Calculated properties

| crystal | case | functional | remark | imaginary vibrational frequency of S in the fixed host (lowest of three modes) [cm⁻¹] | vibrational frequency of S in the fixed host (middle of three modes) [cm⁻¹] | vibrational frequency of S in the fixed host (highest of three modes) [cm⁻¹] |
|---|---|---|---|---|---|---|
| excess sulfur atom in a-TiSi | in one cell, at the highest saddle of the easiest endless path, with nearby atoms Ti 2.16, Si 2.33, Ti 2.42, Si 2.43, Ti 2.45 Å away | r²SCAN | a learned potential made the glass | 37 | 275 | 419 |